With r2SCAN, we obtain for the Er_Si defect in 4H-carborundum (4H polytype, quasi-cubic Si site, q = +1, spin moment 2 μB) (remark: rough, as its electronic state depends on the k-points; sensitive to a small gap between the defect's levels) an on-site force constant of Er (softest direction) of 15.6 eV/Å², an on-site force constant of Er (intermediate direction) of 18.0 eV/Å² and an on-site force constant of Er (stiffest direction) of 20.2 eV/Å².